Computed values

Task: estimate the ωB97M-V//ωB97X-D3(BJ) result for the gas-phase ion-pair formation e⁻ + MoO2Cl2(NMe3) → MoO2Cl2⁻ + NMe3⁺ + e⁻ (remark: not checked against measurements).
Answer: thermochemical threshold energy at 0 K 5.83 eV

Task: estimate the RPBE ΔSCF on r²SCAN+rVV10 geometries result for a C atom (bonded to H and 2 C, and to W of the surface; C-C 1.45 to 1.46 Å, C-surface W 2.19 Å; one of 2 alike) of intact adsorbed pyridine on clean W(110) (adsorption density 0.88 nm⁻²) (remark: not checked against measurements).
Answer: core-level C 1s binding-energy shift (relative to C bonded to H and 2 C in gaseous pyridine, 1.39 and 1.39 Å from its heavy neighbours, after adding the adsorbate-free surface's work function) -1.95 eV

Task: estimate the RPBE//rev-vdW-DF2 result for atomic O adsorbed on Mo(110) precovered with 1.7 PhEt per nm² (1.75 nm² cell, PhEt: ethylbenzene) (remark: the same calculation in rev-vdW-DF2 missed its lab check on clean surfaces; the search may have missed a lower arrangement of the layer; the clean surface's cell may differ in width).
Answer: change in adsorption energy from the clean surface (positive if weaker) -0.02 eV

Task: estimate the r²SCAN+rVV10 result for the reaction B-O + NH3 → B-NH2 + H-O of one molecule with one B-O bond in BPSG (Si28B6P4O75 model, Si:B:P = 14:3:2) (via the lowest-energy TS located among the bonds studied) (remark: barely checked against measurements; the glass is a bond-switching model; probably about 0.2 eV too low, to judge by coupled cluster on molecules).
Answer: activation barrier (from the molecule's lowest state beside the bond) 1.01 eV

Q: What does ωB97M-V//ωB97X-D3(BJ) give for the gas-phase dissociative ionization e⁻ + toluene → CH2Ph + H⁺ + 2 e⁻?
A: The thermochemical threshold energy at 0 K is 17.28 eV.

Q: What does transition-state theory on r²SCAN+rVV10 give for the reaction OH* + MeSO3H → O3SMe* + H2O (surface group's replacement) on OH-terminated α-cristobalite SiO2(101), 4.9 single SiOH/nm² (lateral cell area of 1.63 nm²) (remark: not checked against measurements)?
A: The log10 of the rate of crossing the barrier in s⁻¹ (from the gas at 1 Torr, per free site, 200 °C) is 0.4, the log10 of the rate of crossing the barrier in s⁻¹ (from the gas at 1 Torr, per free site, 300 °C) is 0.4, the log10 of the rate of crossing the barrier in s⁻¹ (from the gas at 1 Torr, per free site, 400 °C) is 0.4, the log10 of the rate constant of crossing the barrier in s⁻¹ (from the adsorbed state, 100 °C) is -0.5, the log10 of the rate constant of crossing the barrier in s⁻¹ (from the adsorbed state, 200 °C) is 2.2 and the log10 of the rate constant of crossing the barrier in s⁻¹ (from the adsorbed state, 300 °C) is 4.0.

Q: What does r²SCAN+rVV10 give for the reaction O-H* + Mo(PhEt)2 → O-Mo(PhEt)(PhEt·H)* (Mo(PhEt)2 = bis(ethylbenzene)molybdenum) at a full inhibitor layer of bis(dimethylamino)dimethylsilane (bound by SiMe2(NMe2)2 + H* → SiC4H12N* + C2H7N; 1.8 per nm²) on amorphous Al2O3 with 7.2 OH per nm² (1.11 nm² cell) (remark: not checked against measurements; a spectator ligand has slipped on or left its metal; an unconfirmed saddle; one patch of a glass that a learned potential made; the slab has a lower form)?
A: The transition-state energy (relative to the separated reactants) is 2.38 eV and the shift of the transition-state energy by the inhibitor (inhibited less uninhibited surface, each at its best site) is 2.11 eV.

Q: What does HSE06 on r²SCAN+rVV10 geometries give for an M-phase (P21/c) Hf0.5Zr0.5O2 (001) film with 6 layers of metal ions and vacuum on both sides (alternating Hf and Zr planes, 2 NH3 adsorbed per 27 Å² cell on each surface) (remark: not checked against measurements; sensitive to the arrangement of H; the k-mesh can miss a band edge)?
A: The electron affinity (from the bulk band edge, face with the higher vacuum level) is -0.07 eV and the electron affinity (from the bulk band edge, face with the lower vacuum level) is -0.25 eV.

Q: What does ωB97X-D3(BJ) give for gaseous AuBr3⁺ (doublet, rearranged, cation of: gold tribromide)?
A: The harmonic wavenumber (mode 1 of 6 in ascending order) is 37 cm-1, the harmonic wavenumber (mode 2 of 6 in ascending order) is 49 cm-1, the harmonic wavenumber (mode 3 of 6 in ascending order) is 82 cm-1, the harmonic wavenumber (mode 4 of 6 in ascending order) is 190 cm-1, the harmonic wavenumber (mode 5 of 6 in ascending order) is 246 cm-1 and the harmonic wavenumber (mode 6 of 6 in ascending order) is 337 cm-1.

Task: estimate the ωB97M-V//ωB97X-D3(BJ) result for the gas-phase dissociation ZnMe(CH2SiMe3)⁺ → Zn(CH2SiMe3)⁺ + CH3 (remark: not checked against measurements).
Answer: dissociation energy at 0 K 1.65 eV

Q: What does r²SCAN with semicore states give for an O atom (bonded to 2 In and 2 Zn at 1.94 to 2.42 Å) in amorphous multicomponent oxide with In, Ga and Zn cations in a mole ratio of 3:1:2 (no defects, quench #2) (remark: such values missed their lab check; a learned potential made the glass)?
A: The quadrupole coupling C_Q of ¹⁷O is -2.66 MHz.

Task: estimate the DFT-HSE06 result for Y:ZrO2 (polar Pca2_1, 12.5% cation substitution, dopants clustered on adjacent sites, compensating vacancies on 3.12% of O sites) (Zr28Y4O62 supercell, cell shape and volume relaxed to zero stress) (remark: not checked against measurements; the polar phase is strongly distorted).
Answer: lattice constant a 5.258 Å, lattice constant b 5.102 Å and lattice constant c 5.134 Å

Q: What does PBEsol on HSE06 geometries give for Zn on Si's site next to interstitial O in diamond cubic Si (Fd-3m) (charge -1, spin 1/2, about Cs symmetry, nucleus: Zn with 4 Si at 2.34 to 2.48 Å, part of the defect, 2.48 Å from the atom with the most spin)?
A: The quadrupole coupling eQVzz/h of ⁶⁷Zn is 40.1 MHz and the net spin on the atom (in its Voronoi cell) is 0.113 electrons.

Q: What does ωB97M-V//ωB97X-D3(BJ) give for the gas-phase dissociation MoO(Me-amd)⁺ → Mo(Me-amd)⁺ + O (Me-amd: N,N'-dimethylacetamidinato) (remark: not checked against measurements)?
A: The dissociation energy at 0 K is 6.03 eV.

Q: What does CCSD(T)//ωB97X-D3(BJ) give for dissociative electron attachment to gas-phase BiBr2 yielding Br⁻ and BiBr (remark: not checked against measurements)?
A: The thermochemical threshold energy at 0 K is -1.11 eV.

Q: What does r²SCAN-D4/SMD//B3LYP-D4 give for the reaction HCl + Ge(OH)3(OGeF(OH)2) → GeFCl(OH)2 + Ge(OH)4 in aqueous solution (undissociated species, c = 1 mol/L, pure H2O as implicit solvent only) (remark: checked against only a few measurements)?
A: The Gibbs energy of reaction at 25 °C is -30.9 kJ/mol.

Task: estimate the RPBE on r²SCAN+rVV10 geometries result for one Au atom on free-standing monolayer GaSe with one Se vacancy in the upper face (remark: the same calculation in r2SCAN+rVV10 missed its lab check; the highest hop lies on one face, not in the crossing).
Answer: energy relative to the free atom (at the transition state for passing through) 0.19 eV and energy relative to an adatom on the pristine sheet (at the transition state for passing through) 0.44 eV

Q: What does ωB97M-V/SMD//B3LYP-D4 give for the fourth transition state in the aqueous oxidation of the In-As bond of In(OH)2(H2O)-AsH2 (a cluster model of InAs) by H2O2 with H3O⁺ (3 further explicit waters, etchant at 1 mol/L, its parts already together, multistep oxidation; at this point: In-As breaks) (remark: the vibrations don't confirm a saddle)?
A: The In-As Wiberg bond order (bond to the leaving group) is 0.07, the intrinsic atomic orbital charge on the central In is 1.62 e and the intrinsic atomic orbital charge on the leaving As is 0.59 e.

Task: estimate the r²SCAN+rVV10 result for Hf(MeCp)2Me(OMe) adsorbed on 4H-SiC(0001), with one OH on each top Si atom (coverage 0.56 per nm², intact) (remark: not checked against measurements; an idealized termination).
Answer: adsorption energy (negative if bound) -0.76 eV

Task: estimate the RPBE result for the Sc adatom on Al2Sc(111) (C15 phase, Al-terminated) (lowest-energy termination, no surface reconstruction) (remark: not checked against measurements).
Answer: effective formation energy (against the bulk, stoichiometric crystal at 300 °C) 0.40 eV

Task: estimate the DFT-r2SCAN result for an O atom (bonded to 1 In and 2 Ga; 2.84 Å from the defect) at an O vacancy holding one H (charge -1; as H on metal; the missing O was bonded to 1 In, 1 Ga and 1 Zn; nearest metals In at 1.7 Å, Ga at 1.8 Å, Zn at 2.1 Å, Zn at 2.8 Å and Ga at 3.1 Å) in amorphous InGaZnO4 (cooled at 3 K/ps) (remark: not checked against measurements; a learned potential made the glass; metals trap two of the electrons, and in HSE06 such forms are almost never as stable as charge +1; without the cell's charged background, about 0.2 eV higher per unit of positive charge; with the core hole its sign may differ).
Answer: initial-state O 1s binding-energy shift (relative to its element's mean in the defect-free film) 0.11 eV and initial-state O 1s binding-energy shift (relative to the same atom without the defect) -0.15 eV

Q: What does detailed balance with unit sticking on RPBE//rev-vdW-DF2 give for CO on CsCl-type RuSi(110) terminated by both Ru and Si (remark: the same calculation in rev-vdW-DF2 missed its lab check on binding energies)?
A: The log10 of the desorption rate constant in s⁻¹ (200 °C) is 1.6, the log10 of the desorption rate constant in s⁻¹ (300 °C) is 4.1 and the log10 of the desorption rate constant in s⁻¹ (400 °C) is 5.7.

Task: estimate the ωB97M-V/SMD//B3LYP-D4 result for the first TS on the Si-N cleavage pathway for OH⁻ attack on the silicon nitride model cluster Si(NH2)2(OH)-NH2 (solvent: water) (3 further explicit waters, etchant at 1 mol/L, associative path; at this point: Si-O forms and H transfer).
Answer: Si-N Wiberg bond order (bond to the leaving group) 0.81, intrinsic atomic orbital charge on the central Si 1.76 e, intrinsic atomic orbital charge on the leaving N -1.05 e and Si-O Wiberg bond order (forming bond) 0.18

Q: What does PBE0-D3(BJ)//ωB97X-D3(BJ) give for NF⁺ formation from gas-phase FNO (e⁻ + FNO → NF⁺ + O + 2e⁻) (remark: not checked against measurements)?
A: The thermochemical threshold energy at 0 K is 17.99 eV.

Task: estimate the LC-ωPBE-D3(BJ)/SMD//B3LYP-D4 result for the aqueous cleavage of the Si-N bond of Si(OH)2-NH in the ring Si(OH)2NH(SiH2NH) (a cluster model of silicon nitride) by HF with H3O⁺ (associative reaction path, 1 M etchant as a preformed complex, 3 added explicit waters) (remark: this method missed its lab check).
Answer: Gibbs energy of the reactant complex relative to the separated reactants (25 °C) -8.6 kJ/mol, Gibbs energy of the intermediate relative to the separated reactants (adduct, 25 °C) -72.0 kJ/mol, Gibbs energy of the second transition state relative to the separated reactants (Si-N breaks, 25 °C) -65.8 kJ/mol and Gibbs energy of the product complex relative to the separated reactants (25 °C) -139.8 kJ/mol

Task: estimate the r²SCAN+rVV10 result for the Cu_6 cluster on Ru(0001) with a 1/4 ML (2×2) O overlayer in hcp hollow sites (remark: the slab's magnetism may be an artefact; this method missed its lab check; reactions weren't searched for, so a lower one may exist).
Answer: energy of a form that breaks surface bonds, relative to the lowest intact form -0.18 eV

Q: What does rev-vdW-DF2 give for one K atom on free-standing monolayer 1H-TaS2 with two S vacancies, one in each face and as close as they can be (where it lands)?
A: The Bader charge of K is 0.87 e, the Hirshfeld moment of K is 0.00 μB, the net spin moment is 0 μB and the shortest K-Ta distance is 3.78 Å.

Q: What does ωB97M-V//r²SCAN+rVV10 give for the reaction HfCl4 → HfCl3* + Cl* on bare amorphous HfO2 (1.19 nm² cell) (remark: r2SCAN+rVV10 missed its lab check on barriers; an unconfirmed saddle; one patch of a glass that a learned potential made; other bonds change too)?
A: The transition-state energy (relative to the separated reactants) is -3.92 eV.

Task: estimate the DFT (LDA) result for polar orthorhombic (Pca21) Hf0.5Zr0.5O2 with Ce on 25% of the cation sites (stress-free, one quasi-random Hf12Zr12Ce8O64 cell, uniform polarization reversal with oxygen crossing the cation planes, through Pbcm) (remark: the same calculation in r2SCAN+rVV10 missed its lab check; real films switch at far lower fields).
Answer: intrinsic coercive field from the path's steepest slope (forward) 13.8 MV/cm and intrinsic coercive field from the path's steepest slope (backward) 14.1 MV/cm

Q: What does DFT-r2SCAN give for a magnesium–hydrogen defect pair (Mg_Zr–H_i) in m-ZrO2 (charge -1, C1 symmetry, local vibrational mode: the highest of 2, mainly a stretch of O-H) (remark: rough, as the stretch pulls hard on its neighbours)?
A: The isotope shift of the harmonic wavenumber (D in place of the defect's H) is -881.2 cm-1, the harmonic H/D wavenumber ratio (D in place of the defect's H) is 1.372 and the isotope shift of the harmonic wavenumber (¹⁸O in place of ¹⁶O at an O 0.99 Å from the defect's H) is -10.9 cm-1.

Q: What does r²SCAN+rVV10 give for the reaction Hf(OtBu)4 → C16H35HfO4* + H* (by C-H scission; Hf(OtBu)4 = tetrakis(tert-butoxo)hafnium) at a full inhibitor layer of pyridine (bound by pyridine → C5H4N* + ½ H2; 4.7 per nm²), less one molecule per cell, on clean Cu(111) (slab cell with a surface area of 1.48 nm²)?
A: The reacting C-H distance at the transition state is 1.80 Å, the reacting H-Cu distance at the transition state is 1.61 Å and the reacting C-Cu distance at the transition state is 2.13 Å.

Task: estimate the RPBE-D3(0) on r²SCAN+rVV10 geometries result for atomic oxygen (one atom) on a freestanding monolayer h-BN nanosheet with a single B-site vacancy (atom at the site where it lands).
Answer: net spin moment 1 μB